First-principles data

| Crystal | Space group | Functional | Result |
|---|---|---|---|
| NbSeO5 | P1 | r2SCAN+rVV10 | hole effective mass at 14° from [111] 1.6 m_0; hole mass 17° off the ab-plane normal 5.5 m_0; hole effective mass at 2° from [1−10] 13 m_0 |
| PI3 (phosphorus triiodide) | P-31m | r2SCAN+rVV10 | in-plane (ab) hole effective mass 0.97 m_0; mh* along c 1.6 m_0 |
| Cs3SbBr6 | P42/m | r2SCAN+rVV10 | in-plane (ab) hole effective mass 15 m_0; mh* along c 1.5 m_0 |
| Cs2NiBr5 | I4mm | r2SCAN+U+rVV10 | in-plane (ab) hole effective mass 1.6 m_0; mh* along c 2.7 m_0 |
| SrGdAgS3 | C2/m | DFT (r2SCAN) | effective mass of holes in the b direction 0.35 m_0; mh* along c 0.69 m_0; hole effective mass perpendicular to the bc plane 47 m_0 |
| Tl2SrCaCl6 | R3 | r2SCAN+rVV10 | in-plane (ab) hole effective mass 5.9 m_0; mh* along c 3.2 m_0 |
| TlGdSiS4 | P21 | r2SCAN+rVV10 | hole band mass in a direction inclined at 11° to [001] 0.57 m_0; hole mass 11° off the bc-plane normal 2.5 m_0; effective mass of holes in the b direction 4.6 m_0 |
| GdGePO | R-3m | r2SCAN+rVV10 | in-plane (ab) hole effective mass 1.2 m_0; mh* along c 0.55 m_0 |